HSE12s+SOC predicts that monoclinic LaNi3ZnAl (P2/m) has a computed band gap E_g of 0.00 eV.
PET-OMat-S+D3(BJ) (machine-learned potential) gives wurtzite BeO (P63mc) (at 6 GPa) a mean phonon thermal conductivity κ_ph at a temperature of 300 K of 414.2 W m⁻¹ K⁻¹, a lattice thermal conductivity perpendicular to the c axis at 300 K of 416.4 W m⁻¹ K⁻¹, a c-axis κ_lat at 300 K of 409.7 W m⁻¹ K⁻¹ and a κ_l,avg (300 K, no isotope scattering) of 421.8 W m⁻¹ K⁻¹. In the lab, BeO (P63mc) at ambient pressure shows a thermal conductivity of 250 W/(m K) (substrate). In the lab, BeO (bromellite, P63mc) at ambient pressure shows a thermal conductivity of 370 W/(m K) (in the basal plane). In the lab, BeO (wurtzite, P63mc) at ambient pressure shows a thermal conductivity of 250 W/(m K) (ceramic).
BEEF-vdW predicts that Sr2CdSn3 (Cm) has a D(E) averaged from about 0.2 eV below to about 0.2 eV above E_F of 0.374 states/eV per atom.
AM05 gives beta-cristobalite silica (I-42d) a computed band gap E_g of 5.98 eV. Experiment gives SiO2 (phase not stated) a band gap of 9.0 eV (indirect).
DFT-LDA gives monoclinic Ba3Sr3P3ICl2 (Cm) (remark: doubtful: it includes the strain energy of another functional's geometry) an E_f of -1.68 eV/atom.
GGA-PBEsol gives tetragonal BaMn2NAs (I4mm) a D(E) averaged from about 0.2 eV below to about 0.2 eV above E_F of 0.540 states/eV per atom, a degree of spin polarisation around E_F of -24.52 %, a polycrystalline shear modulus in the Voigt-Reuss-Hill approximation of 41.81 GPa, a polycrystalline Young's modulus (Hill) of 109.9 GPa, a stiffness matrix element C11 of 179.8 GPa and a stiffness matrix element C12 of 88.80 GPa.
GGA-PBEsol predicts that orthorhombic ordered CaS0.2Se0.8 (Immm) has an E_f of -2.08 eV/atom.
HSE06+D3(BJ) gives rhombohedral ordered ScSi0.5Ge0.5Se3 (R3) a polycrystalline shear modulus in the Voigt-Reuss-Hill approximation of 25.10 GPa, a polycrystalline Young's modulus (Hill) of 61.81 GPa, a maximum phonon frequency at Γ (simulation cell) of 480.6 cm-1, a mixing enthalpy with respect to R-3 ScSiSe3 and R-3 ScGeSe3 of 0.539 meV atom⁻¹ and a ν (Hill average) of 0.231.
TM predicts that cubic ScNi4Cu (F-43m) has an E_f of -0.26 eV/atom.
GGA-PBEsol predicts that trigonal BaMg2S3 (P-3m1) has a computed minimum direct band gap of 1.969 eV.
r²SCAN gives monoclinic Ag2PbSnS2Se2 (C2) (remark: doubtful) an electron effective mass of 0.54 m₀.
HSE gives cubic Ta6RuCo (Pm-3) an atomic volume of 16.5 A^3/atom.
GGA-PBEsol predicts that tetragonal VGeAs (I4mm) has an atomic volume of 14.4 A^3/atom.
PBEsol+DMFT gives Mn2CoGa (F-43m) a maximum dynamically screened moment of a d shell in the paramagnetic state of 3.249 μB and a largest equal-time local magnetic moment of any d shell of 3.481 μB.
GGA-PBEsol predicts that monoclinic ordered SrS0.8Se0.2 (C2/m) has an atomic volume of 27.2 A^3/atom.
MACE-MPA-0 (machine-learned potential) gives rhombohedral Cu2AlBiO6 (R3) an atomic volume of 11.1 A^3/atom.
optPBE-vdW gives tetragonal SrAu2Zn2 (I4/mmm) a D(E) averaged from about 0.2 eV below to about 0.2 eV above E_F of 0.426 states/eV per atom.
GGA-PBEsol gives monoclinic MoRh (P21/m) (remark: doubtful: it relaxed to a cell whose proportions differ from the given one's by over 8%) a resistivity ρ at 300 K of 10.7 micro-ohm cm.
GGA-PBEsol gives tetragonal SrMgGa3 (I-4m2) (fixed SrMgAl3 cell) (remark: without LO-TO splitting) a highest optical phonon frequency at Γ of 225 cm-1.
HSE gives CoSb2-type iridium pernitride (+2.4% uniaxial strain parallel to [010]) a minimum optical phonon frequency ω_min at the Γ point (imaginary modes negative) of 180.0 cm-1.
GGA-PBEsol gives orthorhombic Au2SiSe3 (Cmc21) (remark: doubtful) a static ε_r of 9.3.
r²SCAN predicts that rhombohedral MgTe (magnesium telluride) (R3m) has a lattice parameter a of 4.576 angstrom, a lattice parameter c of 33.56 angstrom, a ρ of 3.731 g cm⁻³, an average nearest-neighbor distance of 2.799 angstrom, a shortest Te nearest-neighbour distance of 2.797 angstrom and a first-shell Te bond distance (max.) of 2.803 angstrom. In the lab, MgTe (phase not stated) shows a density of 3.86 g/cm³ (hexagonal).
mBEEF predicts that tetragonal PdIr7Si4 (I-42m) has an atomic volume of 14.4 A^3/atom.
r²SCAN predicts that rhombohedral RbSr2O6I (R-3) has a static ε_r of 8.9.